First-principles data

| Crystal | Space group | System | Method | Remark | Result |
|---|---|---|---|---|---|
| hexagonal CoRuTa | P6₃/mmc, No. 194 | - | r²SCAN | - | formation energy -0.24 eV per atom |
| cubic CuPF₆ | Fm-3m, No. 225 | - | GGA-PBEsol | - | shear modulus (Hill average) 4.54 GPa; Young's modulus (Hill average) 13.19 GPa; elastic constant C11 52.07 GPa; elastic constant C12 41.87 GPa; elastic constant C44 4.21 GPa |
| AgBrCl | P21/m | +1% uniaxial strain along [010] | vdW-DF-C09 | - | density of states within about 0.2 eV of the Fermi level 0.803 states/eV per atom; energy relative to the unstrained cell 0.432 meV/atom; uniaxial stress, positive in tension 0.358 GPa |
| monoclinic Nb₂BaO₆ | C2/m, No. 12 | - | optB88-vdW | - | mean electron effective mass 1.07 electron masses |
| Zr3Ag | Pm-3n | - | HSE | - | computed band gap 0.00 eV |
| rhombohedral Al₃Sr₂Ge | R-3m, No. 166 | - | GGA-PBEsol | - | computed band gap 0.00 eV |
| orthorhombic Zn₆SeSTe₄ | I222, No. 23 | -2.4% biaxial strain in the (010) plane | GGA-PBEsol | - | computed smallest direct gap 0.301 eV |
| Mg2Cd2ZnTe5 | R3m | - | HSE | - | lowest optical phonon at the zone centre (negative if imaginary) 22.37 cm⁻¹ |
| orthorhombic NbTaAsP | Pmm2, No. 25 | -1% biaxial strain in the (001) plane | r²SCAN-L | - | volume 16.6 Å³ per atom |
| tetragonal Zn₂CoY₃ | P4/mmm, No. 123 | - | r²SCAN | - | lowest optical phonon at the zone centre (negative if imaginary) 77.06 cm⁻¹ |
| tetragonal Cs₂TeO₄ | I4/mmm, No. 139 | - | HSE | - | computed band gap 2.81 eV |
| tetragonal Cu₄Si | I-42m, No. 121 | - | HSE | without LO-TO splitting | highest zone-center phonon frequency 414 cm⁻¹ |
| tetragonal Ru₄FeMnTa₂ | I4/mmm, No. 139 | - | HSE12s | - | bulk modulus 251 GPa |
| tetragonal PbScAgO₄ | I-4, No. 82 | - | WC | doubtful: it relaxed to a cell whose proportions differ from the given one's by over 8% | hole mass (harmonic mean over directions) 3.817 m_e |
| NiBi2 | C2/m | +1.6% uniaxial strain along [001] | PET-OMat-S (machine-learned potential) | - | energy relative to the unstrained cell 1.118 meV/atom; uniaxial stress, positive in tension 0.907 GPa |
| rhombohedral KCsBr₂ | R-3m, No. 166 | at 1 GPa | HSE | - | lattice constant a 4.817 Å; lattice constant c 23.98 Å; density 3.431 g/cm³; mean distance to the nearest neighbour 3.367 Å; shortest distance from K to its first shell of neighbours 3.304 Å; longest distance from K to its first shell of neighbours 3.304 Å |
| monoclinic Zn₃CdS₃Te | Cm, No. 8 | +1.5% uniaxial strain along [100] | HSE | without LO-TO splitting | highest zone-center phonon frequency 299 cm⁻¹ |
| PtBiTe | Pmn21 | - | mBEEF | - | formation energy -0.43 eV per atom |
| MoSi2-type AlAu₂ | - | - | rSCAN | - | density of states within about 0.2 eV of the Fermi level 0.226 states/eV per atom; mean Fermi velocity 12.23 10⁵ m/s |
| orthorhombic Mo₂WTiSi₈ | Pmmm, No. 47 | - | PET-OMat-S (machine-learned potential) | without LO-TO splitting | highest zone-center phonon frequency 418 cm⁻¹ |
| CdScAsSe | R3m | - | PET-OMat-S (machine-learned potential) | - | elastic constant C44 8.27 GPa; Poisson's ratio (Hill average) 0.414; longitudinal speed of sound in a polycrystal 3.764 km/s; transverse speed of sound in a polycrystal 1.444 km/s; elastic Debye temperature 158.1 K |
| RbBa2TaO5 | Immm | - | r²SCAN+D3(BJ) | - | formation energy -2.96 eV per atom |
| monoclinic PbCdAsSb | Cc, No. 9 | - | optB88-vdW | - | formation energy 0.04 eV per atom |
| monoclinic AlB₂N₃ | Cm, No. 8 | -2% uniaxial strain along [100] | r²SCAN+rVV10 | - | lowest optical phonon at the zone centre (negative if imaginary) 154.7 cm⁻¹; mean lattice thermal conductivity at 300 K 206.7 W/(m K); mean lattice thermal conductivity at 300 K with a single isotope of each element 217.1 W/(m K) |